DFT results

Q: What does PET-OMat-S (machine-learned potential) give for Zr2NbSb (space group P4/mmm)?
A: The formation energy is -0.38 eV/atom.

Task: estimate the r2SCAN+rVV10 result for intermetallic Zr₄Ni₅Au₃Sn₄ (space group P4̄3m).
Answer: formation energy -0.41 eV/atom